[DD-PBE0 on HSE06 geometries] wurtzite GaN (P63mc), Fe on Ga's site next to P on N's site, charge +1, spin 2, about C3v symmetry, nucleus: Ga with 4 N at 1.94 to 1.96 Å, 3.24 Å from the atom with the most spin, mean of 6 alike (remark: may be spin-contaminated; the isotropic part lacks core polarization): ⁶⁹Ga isotropic hyperfine coupling = 10.9 MHz, b(⁶⁹Ga) (axial hf term, A∥ = a + 2b) = 1.55 MHz